Simulation summary

The ligand transfer F* + Si(CH3)4 → CH3* + SiF(CH3)3, which hands CH3 to a top Zr atom (originally bonded to 6 F) on β-phase ZrF$_4$(-111) (surface unit cell of 1.80 nm²) was studied in r2SCAN+rVV10, where its product-state length of the new C-Zr bond equals 2.18 Å.